| compound | space group | case | theory | remark | result |
|---|---|---|---|---|---|
| C-type yttrium oxide | - | Ca_Y-N_O associate, charge +1, spin 1/2, on the Y site with 6 O at a mean 2.28 Å, about C1 symmetry, nucleus: O with 4 Y at 2.22 to 2.35 Å, 3.01 Å from the atom with the most spin | DD-PBE0 on HSE06 geometries | - | isotropic ¹⁷O HFCC -1.88 MHz; ¹⁷O dipolar hyperfine coupling T (A∥ = a_iso + 2T) -1.34 MHz; atomic spin population (Voronoi partitioning) 0.007 electrons |
| Mo3Si (trimolybdenum silicide) | Pm-3n, #223 | Ti_Mo | optB86b-vdW on r2SCAN geometries | not checked against measurements | Ti impurity formation energy, referenced to bulk Ti and bulk Mo -0.93 eV |
| Ge(110):H (one H per top Ge atom) after 8.8 nm⁻² of the H is displaced by Cl | - | 1.36 nm² surface cell | r2SCAN+rVV10 | from a provisional projection | ICOHP_avg,before of retained Ge–Ge back bonds for surface Ge that ends up bonded to 1 added Cl -5.32 eV; avg. ICOHP (Ge–Ge back bonds, intact), after modification, surface Ge bound to 1 added Cl -5.35 eV |
| subsurface F interstitial in Cu(110) | - | energetically most favourable site 2.15–4.3 Å into the slab, at 1.8 F atoms per square nanometre | rev-vdW-DF2 | this method missed its lab check on pure metals; a whole plane shifted sideways, so it may depend on the slab's size; metastable, as a structure with a displaced host atom lies lower; reference state: has an imaginary mode, so a lower structure may lie near | energy difference ΔE with respect to F at the surface adsorption site 3.19 eV |
| reaction MoO2(acac)2(g) + 3 H2O(g) → Mo(s) + 7/2 C2H4(g) + 3 HCHO(g) + 3 O2(g) | - | acac: acetylacetonate | ωB97M(2) with measured sublimation enthalpies | the same calculation in ωB97M-V missed its lab check | ΔHr at 298 K 18.88 eV |
| an Al vacancy near the interface of SiO2 on the polar faces of Al0.25Ga0.75N | - | 0.6 Å into the Al0.25Ga0.75N from interface 1, the metal face, (0001), of Al0.25Ga0.75N against SiO2, at a site bonded to 3 N + 1 O | DFT-HSE06 | one site in one model; a broken-symmetry spin state | integrated spin density in charge state 0 1 μ_B; d_min(N-O) across the vacancy, q = 0 2.84 Å; largest Hirshfeld-projected spin on any one atom, an N atom, charge state 0 -0.77 μ_B |
| hydroxylated (-111)-oriented monoclinic HfO2 surface with 2.3 × 10¹⁴ terminal and 2.3 × 10¹⁴ bridging OH per cm² | - | band of the skeletal bend at C bonded to three C and Ru (2 modes per cell) at the reacting site after the step O-H* + Ru(EtCp)(dmpd) → O-Ru(EtCp)* + Hdmpd (dmpd = 2,4-dimethylpentadienyl), cell area 1.3 nm² | r2SCAN+rVV10 | such values missed their lab check in r2SCAN+rVV10; the product may have lower forms | harmonic band position averaged over modes with intensities as weights 621 cm^-1; ν̃_harm with H replaced by ²H 553 cm^-1 |
| amorphous InGaZnO4 of low density (4.75 g/cm³) | - | O atom (bonded to 2 In and 1 Ga; 3.37 Å from the defect) at an O vacancy (charge +2; the missing O was bonded to 2 In and 1 Ga; nearest metals Ga at 2.1 Å, In at 2.3 Å, In at 3.2 Å, In at 3.2 Å and Zn at 4.0 Å) | DFT-r2SCAN | such values missed their lab check; a learned potential made the glass; includes a lasting rearrangement of the glass | ¹⁷O quadrupole coupling constant (C_Q) 4.60 MHz; EFG asymmetry parameter η 0.68 |
| wurtzite GaN | P63mc | Fe on Ga's site next to Sc on Ga's site, charge 0, spin 5/2, about C1 symmetry, nucleus: N with 3 Ga at 1.94 to 1.95 Å and 1 Fe at 1.97 Å, 1.97 Å from the atom with the most spin, mean of 2 alike | DFT-HSE06 | - | integrated p spin density inside the atomic PAW sphere 0.096 electrons |
| 4H-silicon carbide | P63mc, #186 | Cl_C-Mg_Si associate, 4H polytype, charge 0, spin 1/2, on the hexagonal site of C and the quasi-cubic site of Si, about C1 symmetry, nucleus: C with 4 Si at 1.83 to 1.90 Å, 1.83 Å from the atom with the most spin, the higher in isotropic coupling's size of 2 such | r2SCAN on HSE06 geometries | - | atomic spin population (Voronoi partitioning) 0.030 electrons |
| *CH2C(O)O + *O → *CHC(O)O + *OH on Rh(100) | - | - | harmonic transition-state theory on optB88-vdW//rev-vdW-DF2 | the same calculation in rev-vdW-DF2 missed its lab check on barriers | base-10 logarithm of the per-site forward rate constant in s⁻¹ at 200 °C and unit coverages -0.3; base-10 logarithm of the per-site forward rate constant in s⁻¹ at 300 °C and unit coverages 1.9; base-10 logarithm of the per-site forward rate constant in s⁻¹ at 400 °C and unit coverages 3.5; log10 of the reverse rate coefficient in s⁻¹ per surface site at 300 °C, for unit coverages of the reacting species 2.9 |
| TiSi2 (titanium disilicide) | Cmcm, #63 | C49 structure with a < c < b, shear stress on (001) along [100] only, all other components zero | DFT-PBEsol | - | true shear stress at a shear strain of 1.4% 2.08 GPa; true shear stress at a shear strain of 3.5% 5.14 GPa; true shear stress at a shear strain of 7% 9.94 GPa; true shear stress at a shear strain of 10.5% 14.1 GPa; true shear stress at a shear strain of 14% 17.3 GPa |
| molybdenite (molybdenum disulfide) | P63/mmc, #194 | Ti_Mo-V_S associate, 2H polytype, at the measured lattice, charge 0, atom: Mo with 5 S at 2.32 to 2.39 Å, 2.5 Å from the defect | DFT-r2SCAN | the ground state's spin is unsure | Mo Bader charge q (ground state) 1.10 e; Bader charge difference Δq of Mo (defective minus pristine crystal) -0.14 e |
| perovskite-type CaTiO3 in which sodium replaces 4 of the calcium atoms and niobium replaces 4 of the titanium atoms in 8 formula units | - | P1, one SQS, σij = 0 | r2SCAN+rVV10 | not checked against measurements | effective coordination number (ECN) of sodium 7.7; Δr_max(Na) from the ideal site 0.22 Å; average bond length dav of Ti 1.945 Å; shortest Ti bond length 1.817 Å; effective coordination number (ECN) of titanium 5.6; Δr_max(Ti) from the ideal site 0.15 Å |
| Co_4/h-La2O3(0001) (bare) | - | lowest-lying isomer found, unreacted with the support | HSE06+D3(BJ)//r2SCAN+rVV10 | the same calculation in r2SCAN+rVV10 missed its lab check | −E_form per atom of the adsorbed cluster, relative to isolated adatoms (positive = stable) 0.84 eV; Eb = (E_slab + n E_atom − E_cluster/slab)/n 2.21 eV; fragmentation energy into adsorbed clusters of 2 and 2 atoms 1.49 eV |
| amorphous mixed oxide of indium, gallium and zinc in the atomic proportions 10:1:1 | - | O atom (bonded to 3 In and 1 Ga; to 2 In and 1 Ga without the defect; 2.65 Å from the defect) at two interstitial H from a split H2 (charge 0; as one H on metal and a hydroxyl; the metals nearest to either H are In at 1.9 Å, In at 2.0 Å, In at 2.5 Å, In at 2.6 Å and In at 2.7 Å) | LAK on r2SCAN geometries | such values missed their lab check; a learned potential made the glass | ¹⁷O quadrupole coupling constant (C_Q) 2.86 MHz |
| CH3CH(CH2)CH3* dissociation to CH3C(CH2)CH3* + H* over Al-precovered, Al-terminated Al3Ta(110) (17.2 adatoms/nm²) | - | surface cell area 1.4 nm² | harmonic transition-state theory on optB88-vdW//rev-vdW-DF2 | the same calculation in rev-vdW-DF2 missed its lab check on clean surfaces' barriers | log10 of the reverse rate coefficient in s⁻¹ per surface site at 300 °C, for unit coverages of the reacting species 7.8 |
| anatase titanium dioxide | - | Cr_Ti, charge -1, spin 3/2, about D2d symmetry, nucleus: O with 2 Ti at 1.87 to 1.95 Å and 1 Cr at 1.97 Å, 1.97 Å from the atom with the most spin, mean of 4 alike | r2SCAN on HSE06 geometries | - | nuclear quadrupole coupling constant of ¹⁷O -1.61 MHz; atomic spin population (Voronoi partitioning) 0.021 electrons |
| a free-standing (101) film of 6 cation layers cut from tetragonal (P42/nmc) HfO2 | - | indexed on a 3.6 × 3.6 × 5.2 Å cell, with 2 H2O taken up on each face, doped with 1 La for Hf and 1 interstitial H per 45 Å² cell, dopants in the outermost cation layer at the face with the lower vacuum level before doping | r2SCAN+rVV10 | this method missed its lab check; includes the doped film's leaving its phase | La segregation energy with respect to the middle of the slab (negative values favour segregation) -1.931 eV per La |
| ZnO (zinc oxide) | - | Cu_Zn-V_O associate, net spin moment: 1 μB for charge 0, 0 μB for charge -1 | HSE06 + one-dimensional multiphonon theory | one charge is never the lowest (negative U); the carrier changes its orbital on the way; from an extrapolated curve; other routes probably dominate; such values missed their lab check badly, and real capture can be far faster | hole capture cross-section σp at 300 K via direct multiphonon emission, defect charge q = -1 before capture 6.9e-17 cm²; hole capture cross-section σp at 150 K via direct multiphonon emission, defect charge q = -1 before capture 2.4e-17 cm²; hole capture cross-section σp at 450 K via direct multiphonon emission, defect charge q = -1 before capture 1.7e-16 cm²; direct multiphonon rate coefficient for hole capture at T = 300 K into the defect with initial charge q = -1 6.1e-10 cm³/s; Ea(σp) near 300 K, q = -1 before capture 0.05 eV |
| aqueous Sc-O scission with HCl as the etching species (Sc(OH)2(H2O)-OSc(OH)2(H2O) cluster for Sc2O3) | - | 3 extra explicit H2O, [preassociated etchant] = 1 M, via initial coordination of the entering group to the metal | r2SCAN-D4/SMD//B3LYP-D4 | this method missed its lab check; the change with temperature is unreliable; the metal has fewer neighbors than in many solids, so may react far more easily than its film; the metal may hold too few waters; ωB97M-V's barriers on metals are below measured ones; forms with a further bridge, which can be much lower, were left out | log10 of the pseudo-first-order Eyring rate constant per bond in s⁻¹ at 80 °C and 1 mol/L preassociated etchant 6.8 |
| Co on Zr's site in free-standing monolayer 1T-ZrS2 | - | - | rev-vdW-DF2 | such values missed their lab check | ε(2+/+) − Ev -0.52 eV; Ec − ε(2+/+) 1.66 eV; vacuum-referenced (+2/+1) charge transition level -7.12 eV; ε(+/0) − Ev -0.03 eV; donor ionization energy (+/0) 1.17 eV; vacuum-referenced (+1/0) charge transition level -6.62 eV |
| surface reaction CoH(PF3)2_ads → Co(PF3)2_ads + H_ads on CoSi2(110), Co/Si termination | - | - | RPBE//rev-vdW-DF2 | - | ETS − EIS, with the adsorbed reactant as initial state 0.36 eV |
| MgO | Fm-3m | Li on Mg's site next to N on O's site, charge +1, spin 1/2, about C1 symmetry, nucleus: O with 6 Mg at 2.09 to 2.16 Å, 2.77 Å from the atom with the most spin | r2SCAN on HSE06 geometries | this charge is never the stable one; the sign means little, as η is near 1 | nuclear quadrupole coupling constant of ¹⁷O -0.71 MHz |